First-principles data

We ran optB88-vdW on PbCdSe2 [P4/mmm] and found that its density of states within about 0.2 eV of the Fermi level is 0.529 states/eV per atom.

When La5As4Sb [R-3m] is calculated with HSE06 hybrid DFT, the density of states within about 0.2 eV of the Fermi level is 0.063 states/eV per atom.

When BaYAg4 [F-43m] (on the lattice of BaYPt4) is calculated with r2SCAN meta-GGA, the density of states within about 0.2 eV of the Fermi level is 0.732 states/eV per atom.

We ran r2SCAN meta-GGA on AgCdSeF [P4/nmm] and found that its density of states within about 0.2 eV of the Fermi level is 0.116 states/eV per atom.

When TaNb3Ni2Si4 [Cm] is calculated with GAM, the density of states within about 0.2 eV of the Fermi level is 0.258 states/eV per atom.

When GeTe2 [I4/mcm] is calculated with DFT-LDA, the density of states within about 0.2 eV of the Fermi level is 0.287 states/eV per atom.

When YNi2Ga [P63/mmc] (-4.5% biaxial strain in the (0001) plane) is calculated with r2SCAN meta-GGA, the density of states within about 0.2 eV of the Fermi level is 0.608 states/eV per atom, the energy relative to the unstrained cell is 58.19 meV/atom and the mean in-plane stress, positive in tension is -12.44 GPa.

When ZnSnBi2 [I-42d] is calculated with SOGGA11, the density of states within about 0.2 eV of the Fermi level is 0.088 states/eV per atom.

When CoAl2Si2 [C2/m] is calculated with DFT (PBEsol), the density of states within about 0.2 eV of the Fermi level is 0.292 states/eV per atom.

When TiMoReSe6 [Cm] is calculated with r²SCAN+rVV10, the density of states within about 0.2 eV of the Fermi level is 0.225 states/eV per atom.

We ran HSE06 hybrid DFT on Sc3As2Te [P-3m1] and found that its density of states within about 0.2 eV of the Fermi level is 0.224 states/eV per atom.

We ran DFT (PBEsol) on IrCu4Ag [P3m1] and found that its density of states within about 0.2 eV of the Fermi level is 0.529 states/eV per atom.

When MoPtGa [Cmmm] (at the lattice parameters of MoPtAl) is calculated with optB88-vdW, the density of states within about 0.2 eV of the Fermi level is 0.540 states/eV per atom.

We ran v2-sregTM on V2MoNi [P4/mmm] (at a pressure of 1.5 GPa) and found that its density of states within about 0.2 eV of the Fermi level is 1.269 states/eV per atom.

We ran optB88-vdW on Ti2ZrRuN4 [P-6m2] (at 6 GPa) and found that its density of states within about 0.2 eV of the Fermi level is 0.669 states/eV per atom.

We ran r2SCAN meta-GGA on V2TiSi2C5 [P3m1] (under biaxial strain of -0.5% in the (0001) plane) (remark: doubtful: the average over energy may be far from the value at the Fermi level itself, and can even change the other way) and found that its density of states within about 0.2 eV of the Fermi level is 0.402 states/eV per atom.

We ran vdW-DF-cx on Ba2IrRhTa2F2 [P-4m2] and found that its density of states within about 0.2 eV of the Fermi level is 0.807 states/eV per atom.

We ran r2SCAN meta-GGA on SrYMg4Pt2 [Amm2] (+2% uniaxial strain parallel to [100]) and found that its density of states within about 0.2 eV of the Fermi level is 0.535 states/eV per atom, its energy relative to the unstrained cell is 1.757 meV/atom and its uniaxial stress, positive in tension is 1.187 GPa.

We ran r2SCAN meta-GGA on ZrNiGe4 [P4/mmm] and found that its density of states within about 0.2 eV of the Fermi level is 0.425 states/eV per atom.

When RuPtP [F-43m] is calculated with DFT (PBEsol), the density of states within about 0.2 eV of the Fermi level is 0.347 states/eV per atom, the mean Fermi velocity is 8.332 10⁵ m/s, the shear modulus (Hill average) is 100.8 GPa, the Young's modulus (Hill average) is 267.6 GPa, the elastic constant C11 is 525.2 GPa and the elastic constant C12 is 126.5 GPa.

We ran r2SCAN meta-GGA on NbPt3 [I4/mmm] (+2.4% biaxial strain in the (001) plane, other dimensions held) (remark: doubtful: the average over energy may be far from the value at the Fermi level itself, and can even change the other way) and found that its density of states within about 0.2 eV of the Fermi level is 0.479 states/eV per atom.

When TiRh4Zn2Ge [P4/mmm] (under biaxial strain of -1% in the (001) plane) is calculated with MGGAC, the density of states within about 0.2 eV of the Fermi level is 0.258 states/eV per atom.

When BaPt2P [I41/amd] is calculated with r²SCAN+SOC, the density of states within about 0.2 eV of the Fermi level is 0.329 states/eV per atom.

We ran DFT (PBEsol) on Ta2NbRe4 [C2/m] and found that its density of states within about 0.2 eV of the Fermi level is 0.617 states/eV per atom, its shear modulus (Hill average) is 143.5 GPa, its Young's modulus (Hill average) is 372.0 GPa, its Poisson's ratio (Hill average) is 0.296, its longitudinal speed of sound in a polycrystal is 5.235 km/s and its transverse speed of sound in a polycrystal is 2.817 km/s.